Computed values

With HSE06 hybrid DFT, we obtain for Cu$_{4}$TiTe$_{4}$ [I$\bar{4}$2m, #121] a theoretical energy band gap of 1.57 eV.
Calculations on Sr$_{2}$CaPt$_{2}$ [Immm, #71] with r2SCAN meta-GGA yield a theoretical energy band gap of 0.00 eV.
With HSE06 hybrid DFT, we obtain for Na$_{2}$YScTe$_{4}$ [P2/m, #10] a theoretical energy band gap of 1.59 eV.
With HSE06 hybrid DFT, we obtain for Tl2PbNiF6 [Pmmn] a theoretical energy band gap of 4.66 eV.
Calculations on MgZr$_{4}$Se$_{8}$ [C2/m, #12] with HSE06 hybrid DFT yield a theoretical energy band gap of 0.00 eV.
Calculations on Fr$_{2}$AgIrF$_{6}$ [Fm$\bar{3}$m, #225] with r2SCAN meta-GGA yield a theoretical energy band gap of 1.95 eV.
Calculations on MnV(PO$_{4}$)$_{2}$ [P2$_{1}$/m, #11] with HSE06 hybrid DFT yield a theoretical energy band gap of 1.35 eV.
With HSE06 hybrid DFT, we obtain for MoRh$_{6}$Pt [P4/mmm, #123] a theoretical energy band gap of 0.00 eV.
With HSE06 hybrid DFT, we obtain for C9H15NO7 [Cc] a theoretical energy band gap of 6.50 eV.
Calculations on ordered Mg$_{0.2}$Hg$_{0.8}$S [I$\bar{4}$m2, #119] with HSE06 hybrid DFT yield a theoretical energy band gap of 0.96 eV.
Calculations on CaP3 [C2/m] with HSE06 hybrid DFT yield a theoretical energy band gap of 0.67 eV.
Calculations on Mn$_{2}$Au$_{3}$ [C2/m, #12] with r2SCAN meta-GGA yield a theoretical energy band gap of 0.00 eV.
With GW (G0W0 from r²SCAN), we obtain for ordered Sr$_{0.75}$Ca$_{0.25}$O [Cmmm, #65] a theoretical energy band gap of 5.72 eV.
With r2SCAN meta-GGA, we obtain for CeOsGe3 [I4mm] a theoretical energy band gap of 0.00 eV.
With HSE06 hybrid DFT, we obtain for Cs3OCl [Pnma] a theoretical energy band gap of 3.06 eV.
With HSE06 hybrid DFT, we obtain for CaSn$_{2}$I$_{6}$ [R$\bar{3}$m, #166] a theoretical energy band gap of 2.54 eV.